Calculated properties

## beta-In2Se3 (R-3m)
r²SCAN+D3(BJ) results
remark: doubtful
near-Fermi-level density of states (DOS, window half-width ≈ 0.2 eV): 0.053 states/eV per atom

## rhombohedral Zr-Cu compound ZrCu (R-3m)
EAM (force field) results
volume per atom: 17 Å3/atom

## hexagonal RbF (rubidium fluoride) (P63/mmc)
GW (G₀W₀@PBE) results
theoretical band gap Eg: 8.1 eV
observed: RbF (Fm-3m): band gap = 10.4 eV

## orthorhombic Pt4PbBi2Sb (platinum lead bismuth antimonide) (Pmm2), -1.5% biaxial strain in the (001) plane
PBE results
remark: doubtful
strain energy: 4.728 meV per atom